Simulation summary

Crystal	System	Theory	Remark	Result
O vacancy near the amorphous Al2O3/amorphous InGa3Zn2O8 interface	1.1 Å into the amorphous InGa3Zn2O8 from interface 1, total charge +2, reaction: H in the O vacancy + H on a nearby anion → the vacancy + H2	r²SCAN + harmonic transition-state theory	one path at one site in one model; the reactants have a lower arrangement; only H's modes are counted; no tunnelling; not checked against measurements	deuterium kinetic isotope effect (k_H/k_D) on the forward rate constant at 125 °C 2.7; deuterium kinetic isotope effect (k_H/k_D) on the forward rate constant at 400 °C 2.0
O vacancy near the amorphous HfO2/amorphous Al2O3 interface	1.9 Å into the amorphous Al2O3 from interface 1, total charge +2, reaction: H in the O vacancy + H on a nearby anion → the vacancy + H2	r²SCAN + harmonic transition-state theory	one path at one site in one model; only H's modes are counted, with one too many at the saddle; no tunnelling; not checked against measurements	deuterium kinetic isotope effect (k_H/k_D) on the forward rate constant at 125 °C 1.8; deuterium kinetic isotope effect (k_H/k_D) on the forward rate constant at 400 °C 1.3; hydrogen/deuterium rate ratio of the back reaction at 125 °C 1.2; hydrogen/deuterium rate ratio of the back reaction at 400 °C 1.2
O vacancy in the near-interface region of SiO2 on polar-face 4H-SiC	0.4 Å into the amorphous SiO2 from interface 2, the C face, (000-1), of 4H-SiC against SiO2, total charge 0, reaction: Si-C + H2O → Si-OH + H-C	r²SCAN + harmonic transition-state theory	one path at one site in one model; only H's modes are counted, with one too many at the saddle; no tunnelling; not checked against measurements	deuterium kinetic isotope effect (k_H/k_D) on the forward rate constant at 125 °C 0.9; deuterium kinetic isotope effect (k_H/k_D) on the forward rate constant at 400 °C 0.9; hydrogen/deuterium rate ratio of the back reaction at 125 °C 0.7; hydrogen/deuterium rate ratio of the back reaction at 400 °C 0.8
Si dangling bond back-bonded to three N atoms near the interface of Si3N4 on the polar faces of Al0.25Ga0.75N	1.0 Å into the amorphous Si3N4 from interface 2, the N face, (000-1), of Al0.25Ga0.75N against Si3N4, total charge 0, reaction: Si-H → bare Si + H on a nearby anion	r²SCAN + harmonic transition-state theory	one path at one site in one model; a route with other bond changes is lower; only H's modes are counted; no tunnelling; not checked against measurements	deuterium kinetic isotope effect (k_H/k_D) on the forward rate constant at 125 °C 2.1; deuterium kinetic isotope effect (k_H/k_D) on the forward rate constant at 400 °C 1.7; hydrogen/deuterium rate ratio of the back reaction at 125 °C 3.9; hydrogen/deuterium rate ratio of the back reaction at 400 °C 2.4
•Si≡SiO2 dangling-bond center close to the interface between SiO2 and (110)-oriented Si0.75Ge0.25 biaxially strained to Si	1.4 Å into the amorphous SiO2 from interface 1, total charge 0, reaction: Si-H + H2O → Si-OH + H2	r²SCAN + harmonic transition-state theory	one path at one site in one model; only H's modes are counted; no tunnelling; not checked against measurements	deuterium kinetic isotope effect (k_H/k_D) on the forward rate constant at 125 °C 4.5; deuterium kinetic isotope effect (k_H/k_D) on the forward rate constant at 400 °C 2.6
threefold-coordinated Si atom with one dangling bond and three Si neighbours, near the interface between HfSiO4 and Si(001)	0.6 Å into the Si from interface 1, the upper (001) face of Si against HfSiO4, total charge 0, reaction: Si• + H2 → Si-H + H	r²SCAN + harmonic transition-state theory	one path at one site in one model; the released atom ends up bonded, not free; only H's modes are counted; no tunnelling; the same calculation in HSE06 missed its lab check	deuterium kinetic isotope effect (k_H/k_D) on the forward rate constant at 125 °C 4.6; deuterium kinetic isotope effect (k_H/k_D) on the forward rate constant at 400 °C 2.8
regular Hf-O bond near the interface of monoclinic HfO2(001) on amorphous SiO2	0.3 Å into the monoclinic HfO2 from interface 1, total charge 0, reaction: Hf-O + HF → Hf-F + H-O	r²SCAN + harmonic transition-state theory	one path at one site in one model; the bonds that change differ from those named; only H's modes are counted, with one too many at the saddle; no tunnelling; not checked against measurements	deuterium kinetic isotope effect (k_H/k_D) on the forward rate constant at 125 °C 2.6; deuterium kinetic isotope effect (k_H/k_D) on the forward rate constant at 400 °C 1.6; hydrogen/deuterium rate ratio of the back reaction at 125 °C 2.9; hydrogen/deuterium rate ratio of the back reaction at 400 °C 1.8
a regular Si-Si bond near the interface of SiO2 on Si(001)	0.2 Å into the amorphous SiO2 from interface 2, total charge 0, reaction: Si-Si + NH3 → Si-NH2 + H-Si	r²SCAN + harmonic transition-state theory	one path at one site in one model; the bonds that change differ from those named; only H's modes are counted; no tunnelling; not checked against measurements	deuterium kinetic isotope effect (k_H/k_D) on the forward rate constant at 125 °C 5.1; deuterium kinetic isotope effect (k_H/k_D) on the forward rate constant at 400 °C 2.7; hydrogen/deuterium rate ratio of the back reaction at 125 °C 2.0; hydrogen/deuterium rate ratio of the back reaction at 400 °C 1.7
O vacancy near the amorphous HfO2/amorphous InGaZnO4 interface	1.5 Å into the amorphous HfO2 from interface 2, total charge 0, reaction: the O vacancy + H2 → 2 H on its cations	r²SCAN + harmonic transition-state theory	one path at one site in one model; the reactants have a lower arrangement; only H's modes are counted; no tunnelling; not checked against measurements	deuterium kinetic isotope effect (k_H/k_D) on the forward rate constant at 125 °C 3.3; deuterium kinetic isotope effect (k_H/k_D) on the forward rate constant at 400 °C 2.4
a Ge dangling bond (backed by two Ge and one Si) near the interface of SiO2 on relaxed Si0.25Ge0.75(001)	0.5 Å into the Si0.25Ge0.75 from interface 2, total charge 0, reaction: Ge• + H2 → Ge-H + H	r²SCAN + harmonic transition-state theory	one path at one site in one model; the released atom ends up bonded, not free; the reactants have a lower arrangement; only H's modes are counted, with one too many at the saddle; no tunnelling; the same calculation in HSE06 missed its lab check	deuterium kinetic isotope effect (k_H/k_D) on the forward rate constant at 125 °C 2.3; deuterium kinetic isotope effect (k_H/k_D) on the forward rate constant at 400 °C 1.7
a regular O atom near the interface of amorphous HfO2 on amorphous InGa3Zn2O8	3.4 Å into the amorphous HfO2 from interface 1, total charge +1, reaction: O-H → H on another O, sought towards the channel's middle	r²SCAN + harmonic transition-state theory	one path at one site in one model; an end point may not be fully relaxed; may include a change elsewhere in the stack; only H's modes are counted; no tunnelling; not checked against measurements	deuterium kinetic isotope effect (k_H/k_D) on the forward rate constant at 125 °C 1.4; deuterium kinetic isotope effect (k_H/k_D) on the forward rate constant at 400 °C 1.4
O vacancy near the interface of amorphous Al2O3 on bixbyite In2O3(001)	0.0 Å into the bixbyite In2O3 from interface 1, total charge 0, reaction: the O vacancy + H2 → 2 H on its cations	r²SCAN + harmonic transition-state theory	one path at one site in one model; only H's modes are counted; no tunnelling; not checked against measurements	deuterium kinetic isotope effect (k_H/k_D) on the forward rate constant at 125 °C 3.5; deuterium kinetic isotope effect (k_H/k_D) on the forward rate constant at 400 °C 2.5; hydrogen/deuterium rate ratio of the back reaction at 125 °C 2.3; hydrogen/deuterium rate ratio of the back reaction at 400 °C 1.8